Compound & Symmetry & System & Functional & Polycrystalline longitudinal elastic wave velocity v_l [km/s] & Transverse acoustic velocity v_T in polycrystalline form [km/s] & Elastic Debye temperature θ_D [K] \\
\hline
MoCo2 & Fd-3m & on the lattice of NbCo2 & PET-OMat-S (machine-learned potential) & 5.853 & 3.319 & 471.6 \\
Cu3Au-type Ni₃Mn & - & - & MEAM (force field) & 5.638 & 2.896 & 430.4 \\
RuTiTe & F4̄3m & - & MACE-MPA-0 (machine-learned potential) & 5.537 & 2.536 & 316.0 \\
wurtzite Si₀.₅Ge₀.₅ & - & - & r2SCAN meta-GGA & 6.577 & 4.032 & 478.2 \\
zinc-blende GaBi & F-43m & - & PET-OMAD-S (machine-learned potential) & 2.848 & 1.439 & 151.8 \\
GaFe₃N & Pm3̄m & - & PET-OMat-S (machine-learned potential) & 6.039 & 3.769 & 568.8 \\
Co2AlGa & Fm-3m & on the lattice of Co2MnGa & PET-OMat-S (machine-learned potential) & 6.295 & 3.331 & 490.8 \\
PbGaTa₆ & Pm3̄ & - & PET-OMat-S (machine-learned potential) & 3.805 & 1.549 & 197.4 \\